Computed values

Zn3Sc4Si [No. 166] / DFT (PBEsol) / elastic tensor component C33: 192.5 GPa / elastic tensor component C44: 41.09 GPa / ν_VRH: 0.269 / polycrystalline longitudinal sound velocity: 5.660 km/s / isotropic aggregate VS: 3.181 km/s / θD^el: 404.9 K
trigonal K2SiH6, v_H⁰, 54-atom supercell, elemental reference states / DFT (PBEsol) / defect formation enthalpy ΔHf: 1.21 eV
Ni4Pt3Fe [No. 71] / r2SCAN meta-GGA / heat of formation: -0.18 eV/atom
BiMg2O4 [No. 141], Bi_Mg⁰, 28-atom supercell / optPBE-vdW / DOS within ~0.4 eV of EF: 0.211 states/eV per atom
Tl2ZnSiTe4 [I-42m], neutral Te vacancy, 32-atom cell / r2SCAN meta-GGA / average outward relaxation of the first-neighbor shell around the defect: 0.339 Å / maximum atomic displacement in the host lattice: 1.212 Å
BaNiGa2 [R-3m], (11-20) surface, 10.4 Å film / WC (remark: doubtful) / DOS within ~0.2 eV of EF: 0.925 states/eV per atom
Cr2PbK2O8 [No. 166], Pb_i⁰, 26-atom supercell / DFT-LDA / total magnetization of the cell: 2 Bohr magnetons / largest local magnetic moment (spin contribution): 0.836 Bohr magnetons
AlMo(1 1 0) [No. 227], film 8.7 angstroms in thickness / r2SCAN+D3(BJ)-ATM / WF: 4.64 eV
Sc6Sb5Se(0 1 0) [No. 12], film 6.1 angstroms in thickness / SOGGA / WF: 4.21 eV
Ni6Rh3Co5Pt2 [No. 5] / DFT (PBEsol) / computed bandgap: 0.00 eV
Ag6SiSO8 [I41/amd], Hf substituting for Ag (4-fold site), 1 in 12 / DFT-LDA (remark: doubtful) / total magnetization of the cell: 0.001 Bohr magnetons / largest local magnetic moment (spin contribution): 0.000 Bohr magnetons
LiYB4H16 [P-42m], neutral B vacancy, 44-atom cell, from the pure elements / DFT-LDA (remark: doubtful: it includes the strain energy of another functional's geometry) / defect formation enthalpy ΔHf: 2.62 eV
Hf2CN [No. 129] / MACE-MPA-0 (machine-learned potential) / mean atomic volume: 12.1 Å³ per atom
monoclinic IrBaO3 [No. 12] / HISS / largest local magnetic moment (spin contribution): 0.709 Bohr magnetons
Co3Ru3Ta2 [No. 115], Pt_Co (next to 4 Co, 4 Ru and 4 Ta), 1-in-12 replacement / mTASK / DOS within ~0.4 eV of EF: 0.931 states/eV per atom
AlAg2 [No. 129] / EAM (force field) / mean atomic volume: 16.8 Å³ per atom